When Ta migration by the vacancy mechanism in TiSi2 [Cmcm] (on Ti's site, paired with a vacancy of Ti, axes a < c < b) is calculated with RPBE on r2SCAN geometries (remark: the same calculation in r2SCAN missed its lab check; an upper bound), the activation energy for diffusion with a frozen-in vacancy concentration is 4.95 eV. We ran DFT (r2SCAN) on Bi diffusion via vacancies in hexagonal NbN [P-6m2] (on Nb's site, paired with a vacancy of Nb) and found that its Q_Bader(Bi), lowest-energy state is 1.01 e, its Bi magnetic moment in the lowest-energy configuration is 0 μB, its defect-induced volume change upon relaxation, lowest-energy state is 4.4 Å^3, its shortest Bi–N interatomic distance in the most stable configuration is 2.36 Å and its shortest Bi–Nb interatomic distance in the most stable configuration is 2.98 Å. When the N_O–Sc_Zr center in baddeleyite (ZrO2) (charge +1, spin 1/2, on the O site with 3 Zr at a mean 2.09 Å, about C1 symmetry, nucleus: O with 3 Zr at 2.06 to 2.13 Å, 2.75 Å from the atom with the most spin) is calculated with DD-PBE0 on HSE06 geometries, the Fermi contact hyperfine coupling a_iso of ¹⁷O is -8.14 MHz, the A_dip(¹⁷O) (A∥ = A_iso + 2A_dip) is -4.45 MHz, the nuclear quadrupole coupling constant of ¹⁷O is -0.84 MHz and the local spin population from Voronoi analysis is 0.025 electrons. When a 5-atom Pd cluster on TiN(111), with a full layer of F in the places of the next N is calculated with r2SCAN+rVV10 (remark: an idealized termination; this method missed its lab check; reactions weren't searched for, so a lower one may exist), the energy difference E(surface bonds broken) − E(lowest intact form) is -0.60 eV. We ran hybrid DFT (HSE06) on the C_O–Cl_O center in sapphire (Al2O3) (in its lowest form at each charge) (remark: the supercell may bias an open shell's anisotropy; not checked against measurements) and found that its (+1/0) charge transition level above the VBM at -1.5% hydrostatic volume change is 3.589 eV, its (+1/0) charge transition level above the VBM at +1.5% hydrostatic volume change is 3.522 eV, its defect level E(+1/0) − Ev, (001) biaxial strain of -2% is 3.477 eV, its defect level E(+1/0) − Ev, (001) biaxial strain of +2% is 3.412 eV, its defect level E(+1/0) − Ev in the most stable orientation, uniaxially stressed along [100] to -1% strain is 3.553 eV and its defect level E(+1/0) − Ev in the most stable orientation, uniaxially stressed along [100] to +1% strain is 3.535 eV. When the Be_Al–Vac_As center in zinc-blende AlAs [F-43m] (in its lowest form at each charge) is calculated with hybrid DFT (HSE06) (remark: it may have changed its form; not checked against measurements), the charge transition level ε(+2/0) relative to the VBM at -2% biaxial strain in the (001) plane, most favorable defect orientation is 0.427 eV and the defect level E(+2/0) − Ev in the most stable orientation, uniaxially stressed along [110] to -1% strain is 0.551 eV. We ran DFT (r2SCAN) on an O atom (bonded to 3 In and 1 Ga; 2.95 Å from the defect) at an O vacancy holding one H (charge +1; as H on metal; the missing O was bonded to 4 In; nearest metals In at 2.2 Å, In at 2.2 Å, In at 2.4 Å, In at 2.6 Å and In at 3.6 Å) in amorphous In-Ga oxide (In:Ga = 2:1) (remark: such values missed their lab check; a learned potential made the glass) and found that its nuclear quadrupole coupling constant C_Q of ¹⁷O is -1.33 MHz and its electric field gradient asymmetry parameter is 0.66. When an O atom (bonded to 2 In and 1 Ga; 3.57 Å from the defect) at interstitial H (charge +1; as a hydroxyl; nearest metals In at 2.5 Å, In at 2.5 Å, In at 2.7 Å, Zn at 3.0 Å and In at 3.3 Å) in amorphous phase of In-Ga-Zn-O with 2:1:2 cation stoichiometry is calculated with LAK on r2SCAN geometries (remark: such values missed their lab check; a learned potential made the glass), the nuclear quadrupole coupling constant C_Q of ¹⁷O is 4.51 MHz. When an ordered monolayer of the carboxylic acid C9H18O2 (R-COOH → RCOO* + ½ H2, R = octyl) on adsorbate-free Pd(111) surface (3.81 molecules per nm², 1 per cell) is calculated with rev-vdW-DF2 (remark: r2SCAN+rVV10's magnetism here may be an artefact), the number of gauche dihedrals in the tail chains is 0 per cell, the average number of molecule–surface bonds is 2 per molecule and the mean bond length between adsorbate O and surface Pd is 2.09 Å. When the SiHCl3/CoSi(100) adsorption system (Co/Si-terminated, precovered with 13.7 Si atoms nm⁻²) (1.17 nm² cell) is calculated with RPBE//rev-vdW-DF2 (remark: the same calculation in rev-vdW-DF2 missed its lab check on clean surfaces), the adsorption energy E_ads (negative = bound) is 0.25 eV. We ran DFT (r2SCAN) on V_Ga + H near the Al2SiO5/GaN(0001) interface (3.5 Å into the GaN from interface 1, the Ga face, (0001), of GaN against Al2SiO5) (remark: one site in one model; includes a wider rearrangement of the stack; a broken-symmetry spin state; not checked against measurements) and found that its energy gain on capture of a free H atom (positive if bound) without change of the charge state +1 is 3.61 eV. We ran hybrid DFT (HSE06) on Ti on Mg's site next to a vacancy of Mg in MgO [Fm-3m] (in its lowest form at each charge) (remark: not checked against measurements) and found that its hydrostatic strain-induced shift in formation energy for charge state q = 0 at ΔV/V = -1.5% is 12 meV, its hydrostatic strain-induced shift in formation energy for charge state q = 0 at ΔV/V = +1.5% is -16 meV, its strain-induced change in formation energy of the defect in charge state 0, most favourable orientation, (001) biaxial strain of -2% is -56 meV, its strain-induced change in formation energy of the defect in charge state 0, most favourable orientation, (001) biaxial strain of +2% is -77 meV, its change in defect formation energy at -1% strain under uniaxial stress along [110] for charge state 0, most favorable orientation is -16 meV and its change in defect formation energy at +1% strain under uniaxial stress along [110] for charge state 0, most favorable orientation is -15 meV. When the Si_B–Vac_B center in zinc-blende BN (charge -1, spin 1/2, about Cs symmetry, nucleus: N with 3 B at 1.47 to 1.48 Å, 2.8 Å from the atom with the most spin, mean of 2 alike) is calculated with r2SCAN on HSE06 geometries, the ¹⁴N nuclear quadrupole coupling constant is -2.94 MHz and the local spin population from Voronoi analysis is 0.051 electrons. We ran DFT-PBEsol on titanium atoms randomly occupying aluminum lattice sites in cubic AlIr [Pm-3m] (2.8 per 100 lattice sites, or 6% of the Al sites) and found that its closest Ti···Ti contact is 3.07 Å, its shortest Ti–Al distance is 2.95 Å, its shortest Ti–Ir distance is 2.59 Å, its closest Al···Al contact is 2.97 Å, its shortest Al–Ir distance is 2.58 Å and its closest Ir···Ir contact is 2.97 Å. When a normally bonded Si-N pair near the polar-face 4H-SiC/nitrided SiO2 interface (1.2 Å into the 4H-SiC from interface 2, the C face, (000-1), of 4H-SiC against nitrided SiO2, total charge 0, reaction: among the atoms of Si-N + H2O, a step that breaks O-H and forms N-H and Si-O) is calculated with hybrid DFT (HSE06) (remark: one path at one site in one model; a more direct path may be much lower; not checked against measurements), the Ea (forward) is 0.46 eV and the back-reaction barrier, Eb,rev is 0.37 eV. We ran harmonic transition-state theory on r2SCAN+rVV10//rev-vdW-DF2 on H2O* → OH* + H* on Mo(321) precovered with 7.2 Br/nm² (1.11 nm² cell) (remark: the same calculation in rev-vdW-DF2 missed its lab check on clean surfaces' barriers; any barrier to entering the layer is left out) and found that its log10 γ (reaction probability per gas-phase collision with the surface, no blocking by the layer, 300 °C) is -0.2. We ran LAK on r2SCAN geometries on a Zn atom (bonded to 4 O; 3.12 Å from the defect) at an O vacancy holding two H (charge +2; as one H on metal and a hydroxyl; the missing O was bonded to 2 Ga and 1 Zn; nearest metals Ga at 1.7 Å, Zn at 2.1 Å, Ga at 2.9 Å, Ga at 3.1 Å and Zn at 3.3 Å) in amorphous phase of In-Ga-Zn-O with 1:2:1 cation stoichiometry (remark: such values missed their lab check; a learned potential made the glass; includes a lasting rearrangement of the glass) and found that its ⁶⁷Zn quadrupole coupling constant (C_Q) is 44.5 MHz. When an In atom (bonded to 5 O at 2.06 to 2.31 Å; 2.4 Å from the defect's centre; 4.5 Å into the amorphous InGaZnO4 from the interface) at C on O's site with added H (charge +7; 4.5 Å into the amorphous InGaZnO4 from the interface) in a stack of a-SiO2 on a-InGaZnO4 is calculated with HSE06 ΔSCF (remark: atoms' shifts narrowly missed their lab check; one small model of the interface; includes a wider rearrangement of the stack; an unsure alignment; atoms move off their sites), the In 3d core-level shift (CLS) referenced to the same atom in the defect-free cell is 1.22 eV. When interstitial oxygen just below the aluminum-terminated (100) surface of RuAl (the most weakly bound atom of an adsorbed layer of 9.8 O atoms/nm² (7 per cell), with the others left on the surface, most stable site 2.15 to 4.3 Å deep) is calculated with rev-vdW-DF2 (remark: the layer reconstructs the surface, and other reconstructions may be lower), the z(O) − z(top atoms of clean surface) is -2.72 Å, the d_min(O–Al) is 1.81 Å, the d_min(O–Ru) is 2.12 Å, the nearest-neighbor O–O distance between this atom and the rest of the layer is 4.16 Å and the Bader charge on O is -1.40 e. We ran rev-vdW-DF2 on the dissociation of adsorbed CH2CHCH2 into adsorbed CH2CCH2 and H on the Ni-covered, Si-terminated NiSi2(111) surface (15.6 Ni nm⁻²) (1.15 nm² cell) (remark: this method missed its lab check on clean surfaces' barriers) and found that its ETS − EIS, with the adsorbed reactant as initial state is 1.04 eV, its Ea,rev (from separately adsorbed products) is 0.15 eV and its transition-state energy relative to that on the clean surface, both referenced to the gas phase is -0.09 eV. We ran rev-vdW-DF2 on CH3CH2I* dissociation to CH2CH2I* + H* on PF3/Ru(0001) with 2.9 PF3 species/nm² (1.02 nm² cell) (remark: this method missed its lab check on clean surfaces' barriers; any barrier to entering the layer is left out) and found that its saddle-point energy with respect to the gaseous reactant is -0.66 eV. When the F_O–La_Hf center in o-HfO2 [Pca21] (charge +1, spin 1/2, on the O site with 3 Hf at a mean 2.10 Å, about C1 symmetry, nucleus: La with 7 O at 2.29 to 2.97 Å and 1 F at 2.46 Å, part of the defect, 2.31 Å from the atom with the most spin) is calculated with PBEsol on HSE06 geometries (remark: a lower, rearranged state exists; the electron may be partly the host's own), the local spin population from Voronoi analysis is 0.037 electrons. We ran LAK on r2SCAN geometries on an In atom (bonded to 5 O; to 6 O without the defect; 3.60 Å from the defect) at interstitial H (charge -1; as a hydroxyl; nearest metals Ga at 2.4 Å, Ga at 2.5 Å, In at 2.6 Å, In at 2.9 Å and Ga at 3.3 Å) in amorphous In-Ga-Zn oxide (In:Ga:Zn = 3:2:1) (remark: such values missed their lab check, which had only other elements; a learned potential made the glass; metals trap two of the electrons, and in HSE06 such forms are almost never as stable as charge +1) and found that its ¹¹⁵In C_Q is -162 MHz. We ran harmonic transition-state theory on RPBE//rev-vdW-DF2 on H loss from cyclo[C(CH3)CH(O)CHCCH]* to the surface, giving cyclo[C(CH3)CCCHCH(O)]* + H*, on Ir(100) and found that its base-10 logarithm of the forward reaction rate constant in s⁻¹ at 200 °C is 8.9, its base-10 logarithm of the forward reaction rate constant in s⁻¹ at 300 °C is 9.6, its base-10 logarithm of the forward reaction rate constant in s⁻¹ at 400 °C is 10.2 and its lg(k_rev/s⁻¹) at 300 °C, site-normalised, unit coverages is 8.1.